Computed values

crystal	space group	functional	remark	result	experiment
K3NaCu2H6	P-3m1	DFT (r2SCAN)	-	bandgap (r2SCAN, SOC not included) 1.68 eV	-
Bi2NiPtO8	P2/m	hybrid DFT (HSE06)	-	calculated direct gap Eg^dir 0.88 eV	-
Fe14O15	P-1	r2SCAN+U	-	Fe 3d electron count per atom (filled states) 6.1; occupied Fe 3d band center relative to the valence band maximum -3.84 eV; O 2p electron count per atom (filled states) 5.2; occupied O 2p band center relative to the valence band maximum -4.20 eV	-
Sc4O4Se3	Amm2	r2SCAN shifted to the HSE06 gap	-	long-wavelength refractive index 3.23; optical dielectric constant 10.4; optical birefringence (λ → ∞) 1.819; birefringence at a wavelength of 589 nm 4.873; energy at which direct absorption first reaches 1 per micrometre 1.90 eV; calculated absorption threshold measured from the band-gap energy 0.56 eV	-
LaY3Cr4O12	Pm	r2SCAN+U	-	effective electron mass m*e (∥ [10−1]) 1.1 m₀; electron m* (∥ b) 1.3 m₀; electron effective mass at 2° from [101] 1.5 m₀	-
LiBaBiCl6	P312	r2SCAN+rVV10 shifted to the HSE06 gap	-	n(E ⊥ c) at 589 nm 1.91; RI at 589 nm (along c) 1.89	-
SrAg3Zn2	Cmcm	DFT (r2SCAN)	-	400–700 nm absorption cross section per volume of a sphere in water in the small-particle limit 23 μm²/μm³; 700–1350 nm absorption cross section per volume of a sphere in water in the small-particle limit 3.6 μm²/μm³	-
Pb4Ti2Ta2O13	Imm2	DFT (r2SCAN)	-	electron m* (∥ b) 0.36 m₀; conduction-band effective mass along a 0.37 m₀; electron effective mass along the c axis 0.41 m₀	-
SnBi	P4/nmm	r2SCAN+rVV10	-	V/N 31.0 Å³/atom	-
spinel Li2ZnMn3O8	-	r2SCAN+U	-	average Bader volume per Li atom 3.0 Å³; average Bader volume per Zn atom 10.6 Å³; average Bader volume per Mn atom 6.6 Å³; average Bader volume per O atom 12.4 Å³	-
Rb2CoV2O7	P-42_1m	r2SCAN+U	-	net magnetization 0.25 Bohr magnetons per atom	-
CsLi4NbO5	P-1	DFT (r2SCAN)	-	me* 2.60 m₀	-
TiPd5Cu2	Pbam	DFT (r2SCAN)	-	spectral extent of optical hyperbolicity 0.00 eV; average interband contribution to Im(ε) in the 800–2500 nm range 50	-
Pd2ZrSi	Cmcm	DFT (r2SCAN)	-	average interband contribution to Im(ε) in the 800–2500 nm range 26	-
Ta4InGeC2	P-6m2	DFT (r2SCAN)	metallic, and in good metals electrons carry most of the heat	bulk modulus divided by modulus of rigidity 2.08; longitudinal speed of sound 5.03 km/s; transverse sound velocity 2.72 km/s; mean sound velocity vm 3.04 km/s; Debye temperature 368 K; κph,min 0.96 W/mK	-
Sc3RuAl2	P4/mmm	DFT (r2SCAN)	-	DOS at EF 0.32 per eV per atom	-
Ba3InIr2O9	P6_3/mmc	hybrid DFT (HSE06)	-	largest unsigned sphere-projected magnetic moment among iridium sites 0.19 Bohr magnetons	-
Cu2GeTe2Se	Cmc2_1	r2SCAN+rVV10	-	real dielectric function ε1(633 nm) 7.8; absorptive part ε2 of the complex permittivity for 633 nm light 9.6	-
PdSeO4	C2/c	GW (G0W0 from r2SCAN)	-	calculated direct gap Eg^dir 3.60 eV; quasiparticle renormalization factor Z at the VBM 0.71; CBM quasiparticle weight Z 0.73; calculated band-gap energy (incl. SOC) 3.41 eV; calculated direct gap Eg,dir with spin-orbit coupling included 3.56 eV	-
Y3IrAl3Sn2	P-62m	DFT (r2SCAN)	-	calculated band-gap energy (incl. SOC) 0.00 eV	-
CaGe3Br8	R-3m	r2SCAN+SOC	-	spin splitting of the valence band 0.00 meV; k-linear spin-splitting coefficient of the valence band 0.00 eV Å; spin splitting of the conduction band 0.00 meV; conduction band spin splitting parameter αc 0.00 eV Å	-
LaOs2Si2	I4/mmm	DFT (r2SCAN)	metallic, and in good metals electrons carry most of the heat	carrier thermal conductivity at room temperature according to the Wiedemann–Franz law 39 W/mK; bulk modulus divided by modulus of rigidity 1.59; longitudinal speed of sound 4.91 km/s; transverse sound velocity 2.87 km/s; mean sound velocity vm 3.18 km/s; Debye temperature 362 K; κph,min 0.86 W/mK	-
CaY2ZrN4	P2/m	DFT (r2SCAN)	-	magnitude of CQ(Zr) 31.0 MHz; highest pure quadrupole resonance frequency of zirconium 9.21 MHz	-
TiSn3O8	Immm	DFT (r2SCAN)	-	C44 40.0 GPa; C55 99.0 GPa; C66 111 GPa	-
Cr3Pd12Al	P4/mmm	DFT (r2SCAN)	-	DOS at EF 1.17 per eV per atom	-
Ag2Sn2Bi	P4/mbm	DFT (r2SCAN)	-	ΔEf 0.20 eV atom⁻¹	-
K3NpCl6	R-3	r2SCAN+rVV10	-	Np-site μ_spin magnitude (incl. SOC) 3.56 Bohr magnetons; total ms (with SOC) 3.88 μB per formula unit	-
YRuIrSi2	I-4m2	hybrid DFT (HSE06)	-	calculated E_gap 0.00 eV	-
Zn2MnTaO6	P1	r2SCAN+U	-	electron effective mass at 20° from the c axis 0.74 m₀; electron effective mass at 20° from the a axis 0.87 m₀	-
Ba2NdCu2NbO8	P4/mmm	DFT (r2SCAN)	-	electron eff. mass (ab plane) 0.71 m₀; electron effective mass along the c axis 4.3 m₀	-
Cs2KMn(CN)6	P2_1/c	DFT (r2SCAN)	-	bulk modulus divided by modulus of rigidity 3.05; longitudinal speed of sound 3.08 km/s; transverse sound velocity 1.47 km/s; mean sound velocity vm 1.65 km/s; Debye temperature 175 K; κph,min 0.42 W/mK	-
K2S2O5	P2_1/m	DFT (r2SCAN)	-	formation energy relative to the convex hull 104 meV per atom; E_coh per atom 4.12 eV atom⁻¹; D_calc 2.34 g/cm3	density 2.3 g/cm³ (298 K)